Simulation summary

Task: estimate the SevenNet-l3i5 (machine-learned potential) result for fcc gold.
Answer: longitudinal sound speed in the polycrystalline material 2.904 km/s, vt (polycrystal) 0.739 km/s and Debye temperature from elastic constants 95.54 K
Experimentally, Au (Fm-3m) has a longitudinal speed of sound of 3240 m/s (293 K, hard drawn), a transverse speed of sound of 1200 m/s (293 K, hard-drawn) and a Debye temperature of 165 K (low-temperature value).

Task: estimate the TPSS result for In2GaAlSe6 (space group P-6m2).
Answer: volume 25 Å³/atom